Calculated properties

Task: estimate the r2SCAN+rVV10 result for zinc blende GaN co-doped with 16.7% Sr and 16.7% Si on the cation sites (zero stress, one Ga₃₂Sr₈Si₈N₄₈ special quasirandom structure (SQS)).
Answer: effective CN of N 3.2 and mean bond length around N 1.906 Å